Computed values

crystal & symmetry & system & theory & remark & result \\
\hline
aqueous [Cd(NH$_{2}$OH)$_{2}$(H$_{2}$O)$_{5}$]²⁺ ion & - & distorted pentagonal bipyramidal, singlet, ligand bound by 1 O on N and 1 amine N, protonated at O on N and amine N; ligand, in any protonation state: hydroxylamine & B3LYP-D4/C-PCM with no outer waters & - & largest harmonic vibrational wave number ν̃ 3838 cm^-1 \\
H-covered Ru(0001) (θ = 1 ML, fcc sites) & - & surface Ru atom (bonded to 3 H and 9 Ru, and to P of the adsorbate; 0.3 Å above the adsorbate-free surface's top heavy atom) beside intact adsorbed PH3, surface coverage 0.99 nm⁻² & RPBE ΔSCF on r²SCAN+rVV10 geometries & its lab check passed, but had no case like this & Fermi-referenced Ru 3d5/2 XPS binding energy calibrated to a single measured peak 280.01 eV; Ru 3d5/2 BE shift from the substrate signal 0.01 eV \\
the reaction Mo(C6H6)2* → Mo(C6H6)* + C6H6* on Mo(110) precovered with 1.7 C6H6 per nm² & - & 1.75 nm² cell & rev-vdW-DF2 & DFT didn't follow the whole path & TS Mo···C distance (bond cleavage) 3.12 Å; magnitude of the imaginary frequency at the transition state in the rigid-slab approximation 37 cm^-1; net atomic Bader charges summed over the adsorbate in the transition state -1.06 e \\
Al(N(CH3)2)3Cl adsorbed on Al-terminated RuAl(100) & - & - & rev-vdW-DF2 & - & shortest adsorbate-surface Al-Al bond length 3.00 Å; nearest-neighbour N_ads–Al_surf distance 2.07 Å; maximum Al-N bond length within the adsorbate 1.99 Å; maximum C-N bond length within the adsorbate 1.49 Å; Al–Cl bond length in the adsorbate 2.20 Å \\
a-In-Ga-O (cation ratio In:Ga = 2:1) & - & O vacancy (charge +1; the missing O was bonded to 1 In and 2 Ga; nearest metals Ga at 1.8 Å, Ga at 2.1 Å, In at 2.3 Å, In at 3.1 Å and In at 3.5 Å) & HSE06 hybrid DFT & not checked against measurements; a learned potential made the glass; it may ionize in a larger cell & E$_{q}$ − ½(E_(q−1) + E_(q+1)) (> 0: charge state q never stable) 0.95 eV \\
gas-phase reaction Al(NEtMe)3 → AlH(NEtMe)2 + MeN=CHMe & - & - & transition-state theory on PBE0-D3(BJ) & not checked against measurements; the saddle lies below the separated products & log10[k∞(200 °C)/s⁻¹] -3.6; log10[k∞(300 °C)/s⁻¹] -0.7; log10[k∞(400 °C)/s⁻¹] 1.3 \\
vacuum-separated HfO$_{2}$ (001) slab containing 5 cation layers and constructed from the monoclinic structure (space group P21/c) & - & bare surfaces & r²SCAN+rVV10 & not checked against measurements; the k-mesh can miss a band edge & electron affinity measured from the bulk E$_{C}$ to the mean of the two surface vacuum levels 3.23 eV \\
first intermediate in the aqueous cleavage of the Y-O bond of Y(OH)2(H2O)-OSi(OH)3 (a cluster model of a silicate of Y) by HF2⁻ & - & 3 further explicit waters, etchant at 1 mol/L, a path on which the metal first binds the new group; at this point: with the bond whole and a new group other than water on the metal & B3LYP-D4/C-PCM & - & Y–O_LG distance (LG: leaving group) 2.257 Å; d(Y–F) of the new bond 2.136 Å; angle between the newly bound group and the leaving group at the reaction center 168 degrees \\
the gas-phase dissociative ionization e⁻ + PhEt → C8H9 (SMILES C[CH]c1ccccc1) + H⁺ + 2 e⁻ & - & parent molecule: ethylbenzene & B2GP-PLYP-D3(BJ)//ωB97X-D3(BJ) & this method's mean absolute error is over its lab check's limit; spin-contaminated & thermodynamic threshold energy at 0 K 17.34 eV \\
gas-phase dissociative ionization e⁻ + PhPO3H2 → C6H6O3P (SMILES [O]P(=O)(O)c1ccccc1) + H⁺ + 2 e⁻ & - & parent molecule: phenylphosphonic acid & B2GP-PLYP-D3(BJ)//ωB97X-D3(BJ) & not checked against measurements & thermodynamic threshold energy at 0 K 18.37 eV \\
7-cation-layer brookite TiO$_{2}$(001) slab in vacuum & - & hkl relative to a 9.2 Å × 5.4 Å × 5.1 Å cell, unpassivated & r²SCAN+rVV10 & not checked against measurements & mean bond length in cation plane 1 from each surface, averaged over both sides 1.836 Å; mean bond length in cation plane 2 from each surface, averaged over both sides 1.915 Å; mean bond length in cation plane 3 from each surface, averaged over both sides 1.942 Å; mean bond length in cation plane 4 from each surface, averaged over both sides 1.942 Å \\
Zr & P6$_{3}$/mmc & silicon impurity atoms dissolved & RPBE on r²SCAN geometries & the same calculation in r2SCAN missed its lab check & activation energy for interstitial diffusion at equilibrium, referenced to the most stable site 1.74 eV \\